Calculated properties

Within MACE-MPA-0 (machine-learned potential), MnFeNi4Ga2 [P4/mmm, No. 123] (remark: without LO-TO splitting) is found to have a highest zone-center phonon frequency of 265 cm-1.

Within DFT-PBEsol, Zr3AlO [Cmcm, No. 63] (remark: without LO-TO splitting) is found to have a highest zone-center phonon frequency of 440 cm-1.